Computed values

DFT-r2SCAN run on I-doped In2O3 (Ia-3, 4.17% of O sites substituted, 1.9×10²¹ cm⁻³), periodic array of neutral dopants, at the undoped r2SCAN lattice, site symmetry 1 (remark: not checked against measurements) finished: avg. NN bond length at the I atom = 2.680 Å, minimum nearest-neighbour distance of I = 2.557 Å, longest bond distance from I to its first coordination shell = 2.803 Å, off-site displacement of the iodine atom = 0.43 Å, mean bond distance between the atom to be replaced and its first neighbours in the perfect host crystal = 2.188 Å